Computed values

With r2SCAN meta-GGA, we obtain for CuGa7As6Te2 (space group P-4m2, No. 115) a net moment of 0.00 μB/atom.
With r2SCAN+U, we obtain for Ba7Cu24ScO32 (space group Cm, No. 8) (remark: the magnetic order is undecided) a net moment of 0.13 μB/atom.
Calculations on Rb2WF6 (space group P-3m1, No. 164) with r2SCAN meta-GGA (remark: the magnetic order is undecided) yield a net moment of 0.22 μB/atom.
Calculations on Lu2Mn3Si5 (space group P4/mnc, No. 128) with r2SCAN meta-GGA (remark: the magnetic order is undecided) yield a net moment of 0.17 μB/atom.
Calculations on Cr12P7 (space group P-6, No. 174) with r2SCAN+rVV10 (remark: the magnetic order is undecided) yield a net moment of 0.10 μB/atom.
With r2SCAN meta-GGA, we obtain for Ta3Pd7Au2 (space group I4/mmm, No. 139) a net moment of 0.00 μB/atom.
With r2SCANh, we obtain for Bi16Sc15AsO48 (space group R3, No. 146) a net moment of 0.00 μB/atom.
Calculations on Mn3Nb(PO4)6 (space group R3, No. 146) with r2SCAN meta-GGA (remark: the magnetic order is undecided) yield a net moment of 0.06 μB/atom.